DFT results

r2SCAN predicts that Na2ScSbS4 (space group P2/m) has an average volume per atom of 21.5 Å^3/atom. PBEsol gives GaAl4Sb5 (space group I-4m2) a me* of 0.11 m_0. PBEsol predicts that Mn2FePdCoNi (space group I4mm) has an average volume per atom of 12.2 Å^3/atom. HISS+SOC predicts that a thin (110)-oriented layer of AuBi (~10 Å thick) (remark: doubtful) has an electron work function of 4.48 eV. rMS-RPBEl predicts that Sr4AuGa (space group P4/mmm) (remark: doubtful: it includes the strain energy of another functional's geometry) has an E_form of -0.33 eV per atom. PBEsol gives Tm2Si2O7 (space group C2/m) (remark: not the ground state) a minimum interatomic distance of 1.634 Å. HSE06 predicts that FrRbK2Br2Cl2 (space group P2/m) has an average volume per atom of 39.4 Å^3/atom. TM predicts that the HfZrBi(110) surface (space group I4mm) (7.9 Å slab) (remark: doubtful: it includes the strain energy of another functional's geometry) has a surface energy of 1.51 J/m^2. r2SCAN gives Si_{P} (next to 3 Nb and 3 Ta) in Ta2Nb4As3P3 (space group C2) (site fraction 1/9) a unit-cell parameter a of 4.809 Å, a b lattice parameter of 11.58 Å, a c-axis length of 7.579 Å, an average distance from the impurity site to the 6 nearest atoms of 2.587 Å and a lattice volume change on a per-atom basis of 0.282 %. r2SCAN predicts that Si_{Pt} in Cr3Si-type Mo3Pt (site fraction 1/8) has a mean density of states in a window of roughly ±0.4 eV centred on EF of 0.884 states/eV per atom. HSE06 predicts that TaRu5Si4 (space group P4/mmm) (remark: doubtful) has a mean density of states in a window of roughly ±0.2 eV centred on EF of 0.303 states/eV per atom. HISS predicts that Y8Cu5AuZn2 (space group I4/mmm) has a mean density of states in a window of roughly ±0.4 eV centred on EF of 0.523 states/eV per atom.